First-principles data

Calculations on Sn(NMe2)4 adsorbed on hydroxylated bixbyite Y2O3(111), with 3.1 bridging OH per nm² (molecular adsorption, coverage 0.52 nm⁻²) with r²SCAN+rVV10 yield a total Bader charge summed over the adsorbate atoms, net of nuclear charge of -0.17 e and a shift in the local vacuum level above the surface upon adsorption of 0.13 eV.

With rev-vdW-DF2, we obtain for the RuO(acac)/Ru(10$\bar{1}$1) adsorption system (acac: acetylacetonate) a q$_{Bader}$(ads) of -1.43 e, a Δφ on adsorption at 0.93 nm² per adsorbate of -0.90 eV and a wavenumber of the stiffest harmonic adsorbate mode of 3051 cm^-1.

With r²SCAN+rVV10, we obtain for CH$_{2}$ adsorbed on the clean Si-Co-Si-terminated CoSi$_{2}$(111) surface (molecular adsorption, coverage 0.91 nm⁻²) a total Bader charge summed over the adsorbate atoms, net of nuclear charge of -0.90 e, a ΔΦ of -0.20 eV and an absolute net spin population of the adsorbate from Hirshfeld analysis of 0.00 μ_B.

With r²SCAN+rVV10, we obtain for AlCl3 on the bare molybdenum (110) surface (molecularly adsorbed at 0.89 per nm²) (remark: at best metastable, as a reacted form is lower in r2SCAN+rVV10) a total Bader charge summed over the adsorbate atoms, net of nuclear charge of -0.36 e and a ΔΦ of 0.44 eV.

Calculations on the CCCHCHCH ring adsorbed on Al/Co-terminated CoAl(110) with rev-vdW-DF2 yield a q$_{Bader}$(ads) of -1.59 e, a Δφ on adsorption at 0.91 nm² per adsorbate of -0.25 eV and a wavenumber of the stiffest harmonic adsorbate mode of 3132 cm^-1.

With rev-vdW-DF2, we obtain for Ni(CO) adsorbed on (111)-oriented NiSi with Ni/Si termination after predeposition of 13.0 Si atoms/nm² (periodic surface cell of 1.16 square nanometres) a q$_{Bader}$(ads) of -0.31 e, a Δφ on adsorption of 0.19 eV and a wavenumber of the stiffest harmonic adsorbate mode of 2015 cm^-1.

With rev-vdW-DF2, we obtain for CH3CNC/Rh(111) a q$_{Bader}$(ads) of -0.35 e, a Δφ on adsorption at 1.01 nm² per adsorbate of -0.30 eV and a wavenumber of the stiffest harmonic adsorbate mode of 3020 cm^-1.

Calculations on ring-C5 adsorbed on Ir(211) (ring-C5: a ring of bare carbon atoms) with rev-vdW-DF2 yield a q$_{Bader}$(ads) of -0.97 e, a Δφ on adsorption at 1.09 nm² per adsorbate of 0.10 eV and a wavenumber of the stiffest harmonic adsorbate mode of 1020 cm^-1.

Calculations on NMe3 adsorbed on amorphous SiO2 with 4.1 OH per nm² (molecular adsorption, coverage 0.69 nm⁻²) with r²SCAN+rVV10 (remark: one small patch, and a learned potential made the glass; the surface is metastable, as it has a lower form; at best metastable, as a reacted form is lower in r2SCAN+rVV10) yield a total Bader charge summed over the adsorbate atoms, net of nuclear charge of 0.14 e and a shift in the local vacuum level above the surface upon adsorption of -0.53 eV.

Calculations on COS adsorbed at the fluorinated (0001) face of α-Al$_{2}$O$_{3}$, 15.3 bridging F per square nanometre (molecular adsorption, coverage 0.73 nm⁻²) with r²SCAN+rVV10 yield a total Bader charge summed over the adsorbate atoms, net of nuclear charge of 0.01 e and a shift in the local vacuum level above the surface upon adsorption of -0.04 eV.

With r²SCAN+rVV10, we obtain for MeOH adsorbed on Si(111), with one H on each top Si atom (molecular adsorption, coverage 0.87 nm⁻²) a total Bader charge summed over the adsorbate atoms, net of nuclear charge of -0.02 e and a shift in the local vacuum level above the surface upon adsorption of -0.06 eV.

Calculations on tBuNH2 adsorbed on fluorinated monoclinic HfO2(-111), with 18.3 F per nm² (molecular adsorption, coverage 0.76 nm⁻²) with r²SCAN+rVV10 (remark: the surface is metastable, as it has a lower form; a bond of the surface opens) yield a total Bader charge summed over the adsorbate atoms, net of nuclear charge of 0.18 e and a shift in the local vacuum level above the surface upon adsorption of -1.10 eV.

With r²SCAN+rVV10, we obtain for adsorbed HfCl$_{4}$ on bare Cu(100) (molecular adsorption, coverage 0.99 nm⁻²) a total Bader charge summed over the adsorbate atoms, net of nuclear charge of -0.44 e and a ΔΦ of 0.17 eV.

Calculations on GaEt3 adsorbed on amorphous Si3N4 with 4.3 NH2 and 4.3 NH per nm² (molecular adsorption, coverage 0.86 nm⁻²) with r²SCAN+rVV10 (remark: one small patch, and a learned potential made the glass; the surface is metastable, as it has a lower form) yield a total Bader charge summed over the adsorbate atoms, net of nuclear charge of -0.11 e and a shift in the local vacuum level above the surface upon adsorption of 0.78 eV.

With r²SCAN+rVV10, we obtain for (benzene)(1,3-cyclohexadiene)ruthenium adsorbed on W(110), with half a layer of O in threefold hollows (2×1) (coverage 0.88 per nm², intact) (remark: at best metastable, as a reacted form is lower in r2SCAN+rVV10) a total Bader charge summed over the adsorbate atoms, net of nuclear charge of 0.09 e and a ΔΦ of -0.88 eV.

Calculations on Ti(NMe2)4 adsorbed on a free monolayer of h-BN (molecular adsorption, coverage 0.74 nm⁻²) with r²SCAN+rVV10 yield a total Bader charge summed over the adsorbate atoms, net of nuclear charge of 0.00 e and a shift in the local vacuum level above the surface upon adsorption of -0.06 eV.

Calculations on OH on the (111) face of fluorinated bixbyite In$_{2}$O$_{3}$ with 3.4 bridging F/nm² (molecular adsorption, coverage 0.56 nm⁻²) with r²SCAN+rVV10 yield a total Bader charge summed over the adsorbate atoms, net of nuclear charge of -0.39 e, a shift in the local vacuum level above the surface upon adsorption of -0.04 eV and an absolute net spin population of the adsorbate from Hirshfeld analysis of 0.44 μ_B.

With r²SCAN+rVV10, we obtain for benzaldehyde adsorbed on bare β-Mo2N(001) (molecular adsorption, coverage 0.69 nm⁻²) (remark: the surface is metastable, as it has a lower form) a total Bader charge summed over the adsorbate atoms, net of nuclear charge of -1.61 e and a ΔΦ of -0.08 eV.

With rev-vdW-DF2, we obtain for PF2 adsorbed on Si-terminated Mo5Si3(110) a q$_{Bader}$(ads) of -0.41 e, a Δφ on adsorption at 1.01 nm² per adsorbate of 0.27 eV and a wavenumber of the stiffest harmonic adsorbate mode of 789 cm^-1.

Calculations on EtOH adsorbed on bare TiN(100) (molecular adsorption, coverage 0.86 nm⁻²) with r²SCAN+rVV10 yield a total Bader charge summed over the adsorbate atoms, net of nuclear charge of -0.03 e and a ΔΦ of -0.39 eV.